Simulation summary

Crystal, Functional, Thermodynamically stable charge state with the Fermi level at mid-gap [e]
Ag_W defect in a free-standing 2H-WSe2 monolayer, rev-vdW-DF2, 0.00